DFT results

LAK on r²SCAN geometries run on amorphous Ga2O3, Ga atom (neighbours O at 1.88, 1.94, 2.08 and 2.31 Å; nearest metal Ga at 2.99 Å; 1.89 Å from the defect) with the most spin in its sphere at an O vacancy (charge +1; the missing O was bonded to 3 Ga; nearest metals Ga at 1.9 Å, Ga at 2.3 Å, Ga at 2.9 Å, Ga at 3.2 Å and Ga at 3.5 Å) (remark: not checked against measurements; a learned potential made the glass; the isotropic part lacks core polarization; this form is never the stable one in HSE06) finished: Ga-69 isotropic HFCC = 4160 MHz, smallest-magnitude ⁶⁹Ga A-tensor principal value = 4079 MHz, ⁶⁹Ga hyperfine principal value (intermediate in magnitude) = 4081 MHz, ⁶⁹Ga hyperfine coupling A_zz (largest-magnitude principal value) = 4319 MHz
HSE06 on r²SCAN geometries run on amorphous ternary oxide containing gallium and zinc in a mole ratio of 2 to 1, Ga atom (neighbours O at 1.88, 1.93 and 1.97 Å; H at 1.84 Å; nearest metal Ga at 2.93 Å; 1.84 Å from the defect) with the most spin in its sphere at an O vacancy holding one H (charge 0; as H on metal; the missing O was bonded to 2 Ga and 2 Zn; nearest metals Ga at 1.9 Å, Zn at 2.1 Å, Ga at 2.1 Å, Zn at 3.2 Å and Ga at 3.2 Å) (remark: not checked against measurements; a learned potential made the glass; this method's Ga and In couplings were 30 to 70% too small in two measured radicals; the isotropic part lacks core polarization; this form is never the stable one in HSE06) finished: Ga-69 isotropic HFCC = 2386 MHz, smallest-magnitude ⁶⁹Ga A-tensor principal value = 2315 MHz, ⁶⁹Ga hyperfine principal value (intermediate in magnitude) = 2320 MHz, ⁶⁹Ga hyperfine coupling A_zz (largest-magnitude principal value) = 2523 MHz
HSE06 on r²SCAN geometries run on InGaZnO4 quenched into the amorphous state at 270 K ps⁻¹, Ga atom (neighbours O at 1.80, 1.82 and 1.83 Å; nearest metal Zn at 3.11 Å; 1.75 Å from the defect) with the most spin in its sphere at an O vacancy (charge +1; the missing O was bonded to 1 In, 1 Ga and 2 Zn; nearest metals Ga at 1.8 Å, Zn at 2.1 Å, In at 2.3 Å, Zn at 2.7 Å and Ga at 3.5 Å) (remark: not checked against measurements; a learned potential made the glass; it may ionize in a larger cell; this method's Ga and In couplings were 30 to 70% too small in two measured radicals; the isotropic part lacks core polarization; this form is never the stable one in HSE06) finished: Ga-69 isotropic HFCC = 1046 MHz, smallest-magnitude ⁶⁹Ga A-tensor principal value = 997 MHz, ⁶⁹Ga hyperfine principal value (intermediate in magnitude) = 998 MHz, ⁶⁹Ga hyperfine coupling A_zz (largest-magnitude principal value) = 1143 MHz
HSE06 on r²SCAN geometries run on amorphous ternary oxide containing gallium and zinc in a mole ratio of 5 to 1, Ga atom (neighbours O at 1.81, 1.84 and 1.86 Å; nearest metal Ga at 2.84 Å; 1.73 Å from the defect) with the most spin in its sphere at an O vacancy (charge +1; the missing O was bonded to 3 Ga; nearest metals Ga at 1.7 Å, Ga at 1.7 Å, Ga at 1.9 Å, Ga at 3.2 Å and Zn at 3.3 Å) (remark: not checked against measurements; a learned potential made the glass; this method's Ga and In couplings were 30 to 70% too small in two measured radicals; the isotropic part lacks core polarization; this form is never the stable one in HSE06) finished: Ga-69 isotropic HFCC = 1736 MHz, smallest-magnitude ⁶⁹Ga A-tensor principal value = 1670 MHz, ⁶⁹Ga hyperfine principal value (intermediate in magnitude) = 1671 MHz, ⁶⁹Ga hyperfine coupling A_zz (largest-magnitude principal value) = 1868 MHz
HSE06 on r²SCAN geometries run on amorphous In-Ga-Zn-O (In:Ga:Zn = 2:3:1), Ga atom (neighbours O at 1.83, 1.84 and 1.91 Å; nearest metal Zn at 3.12 Å; 1.85 Å from the defect) with the most spin in its sphere at an O vacancy (charge +1; the missing O was bonded to 2 Ga and 1 Zn; nearest metals Ga at 1.8 Å, Zn at 2.0 Å, In at 2.5 Å, Ga at 3.0 Å and Zn at 3.2 Å) (remark: not checked against measurements; a learned potential made the glass; it may ionize in a larger cell; this method's Ga and In couplings were 30 to 70% too small in two measured radicals; the isotropic part lacks core polarization; this form is never the stable one in HSE06) finished: Ga-69 isotropic HFCC = 2157 MHz, smallest-magnitude ⁶⁹Ga A-tensor principal value = 2093 MHz, ⁶⁹Ga hyperfine principal value (intermediate in magnitude) = 2095 MHz, ⁶⁹Ga hyperfine coupling A_zz (largest-magnitude principal value) = 2282 MHz
r²SCAN run on amorphous In-Ga-Zn oxide (In:Ga:Zn = 1:3:2), Ga atom (neighbours O at 1.81, 1.88 and 1.90 Å; nearest metal Zn at 2.92 Å; 1.73 Å from the defect) with the most spin in its sphere at an O vacancy (charge +1; the missing O was bonded to 2 Ga and 1 Zn; nearest metals Ga at 1.7 Å, Ga at 1.8 Å, Zn at 2.0 Å, Ga at 2.7 Å and Zn at 3.4 Å) (remark: not checked against measurements; a learned potential made the glass; this method's Ga and In couplings were 30 to 70% too small in two measured radicals; the isotropic part lacks core polarization; this form is never the stable one in HSE06) finished: Ga-69 isotropic HFCC = 1627 MHz, smallest-magnitude ⁶⁹Ga A-tensor principal value = 1557 MHz, ⁶⁹Ga hyperfine principal value (intermediate in magnitude) = 1560 MHz, ⁶⁹Ga hyperfine coupling A_zz (largest-magnitude principal value) = 1763 MHz
LAK on r²SCAN geometries run on amorphous ternary oxide containing gallium and zinc in a mole ratio of 1 to 1, Ga atom (neighbours O at 1.80, 1.83 and 1.84 Å; nearest metal Ga at 2.60 Å; 1.94 Å from the defect) at an O vacancy (charge +1; the missing O was bonded to 3 Ga; nearest metals Ga at 1.6 Å, Ga at 1.9 Å, Ga at 2.7 Å, Zn at 3.2 Å and Zn at 3.2 Å) (remark: not checked against measurements; a learned potential made the glass; the isotropic part lacks core polarization; this form is never the stable one in HSE06) finished: Ga-69 isotropic HFCC = 688 MHz, smallest-magnitude ⁶⁹Ga A-tensor principal value = 626 MHz, ⁶⁹Ga hyperfine principal value (intermediate in magnitude) = 627 MHz, ⁶⁹Ga hyperfine coupling A_zz (largest-magnitude principal value) = 811 MHz
HSE06 on r²SCAN geometries run on amorphous ternary oxide containing indium and gallium in a mole ratio of 1 to 1, Ga atom (neighbours O at 1.81, 1.85 and 1.94 Å; nearest metal Ga at 2.97 Å; 1.79 Å from the defect) with the most spin in its sphere at an O vacancy holding two H (charge +1; as H2; the missing O was bonded to 1 In and 2 Ga; nearest metals Ga at 1.8 Å, In at 2.1 Å, Ga at 3.0 Å, Ga at 3.0 Å and Ga at 3.2 Å) (remark: not checked against measurements; a learned potential made the glass; it may ionize in a larger cell; this method's Ga and In couplings were 30 to 70% too small in two measured radicals; the isotropic part lacks core polarization; this form is never the stable one in HSE06) finished: Ga-69 isotropic HFCC = 1874 MHz, smallest-magnitude ⁶⁹Ga A-tensor principal value = 1815 MHz, ⁶⁹Ga hyperfine principal value (intermediate in magnitude) = 1816 MHz, ⁶⁹Ga hyperfine coupling A_zz (largest-magnitude principal value) = 1990 MHz
LAK on r²SCAN geometries run on amorphous ternary oxide containing indium and gallium in a mole ratio of 1 to 5, Ga atom (neighbours O at 1.82, 1.83, 1.88 and 2.01 Å; nearest metal In at 2.85 Å; 3.61 Å from the defect) at an O vacancy holding one H (charge 0; as H on metal; the missing O was bonded to 3 Ga; nearest metals Ga at 1.7 Å, Ga at 1.9 Å, Ga at 2.2 Å, In at 3.1 Å and Ga at 3.4 Å) (remark: not checked against measurements; a learned potential made the glass; the isotropic part lacks core polarization; this form is never the stable one in HSE06) finished: Ga-69 isotropic HFCC = 156 MHz, smallest-magnitude ⁶⁹Ga A-tensor principal value = 145 MHz, ⁶⁹Ga hyperfine principal value (intermediate in magnitude) = 147 MHz, ⁶⁹Ga hyperfine coupling A_zz (largest-magnitude principal value) = 175 MHz
LAK on r²SCAN geometries run on amorphous In-Ga-Zn-O (In:Ga:Zn = 1:4:1), Ga atom (neighbours O at 1.86, 1.89, 1.90 and 1.95 Å; nearest metal Ga at 2.90 Å; 2.39 Å from the defect) at an O vacancy holding one H (charge 0; as H on metal; the missing O was bonded to 1 In and 3 Ga; nearest metals Ga at 1.8 Å, Ga at 2.0 Å, Ga at 2.4 Å, In at 2.5 Å and Ga at 3.3 Å) (remark: not checked against measurements; a learned potential made the glass; the isotropic part lacks core polarization; this form is never the stable one in HSE06) finished: Ga-69 isotropic HFCC = 302 MHz, smallest-magnitude ⁶⁹Ga A-tensor principal value = 273 MHz, ⁶⁹Ga hyperfine principal value (intermediate in magnitude) = 277 MHz, ⁶⁹Ga hyperfine coupling A_zz (largest-magnitude principal value) = 356 MHz